First-principles data

MGGAC run on LaRh6Sn4 in P-6m2, no. 187 finished: density of states within about 0.4 eV of the Fermi level = 0.461 states/eV per atom
M06-SX run on D019 WIr3, Y at the W position, 25% Y doping finished: density of states within about 0.4 eV of the Fermi level = 0.264 states/eV per atom
optB88-vdW run on Pd2Te2SeS, two-dimensional (2D) nanosheet finished: density of states within about 0.4 eV of the Fermi level = 0.442 states/eV per atom
mTASK run on Ti4InSnC2 in P-6m2, no. 187, Al at the In position, 1 out of 4 finished: density of states within about 0.4 eV of the Fermi level = 0.364 states/eV per atom